DFT results

At the DFT-PBEsol level, TaNbMo2 [P4/mmm] shows an elastic modulus C13 of 152.4 GPa, an elastic modulus C33 of 410.8 GPa, an elastic modulus C44 of 65.88 GPa, a ħω_p (directional average) of 8.119 eV, an in-plane Drude plasma frequency of 8.129 eV and a c-axis unscreened plasma energy of 8.100 eV.

According to DFT (r2SCAN), Sc2RuAl [Fm-3m] (constrained to the Sc2RuCo lattice) has a λ_e-ph of 0.316 and an electron mean free path at 300 K of 7.326 nm.

According to HSE06+D3(BJ), IBr3Cl4 [Pm] has a Hill-averaged shear modulus G_H of 3.80 GPa, an isotropic Young's modulus in the Voigt–Reuss–Hill (VRH) scheme of 9.84 GPa, a highest phonon frequency at q = 0 for the cell used in the calculation of 407.3 cm^-1, a mixing energy relative to ICl and BrCl in the Cm structure of 11.26 meV atom⁻¹ and a ν_H of 0.296.

According to DFT (LDA), CaAlSnH [P3m1] has a calculated band gap of 0.4 eV.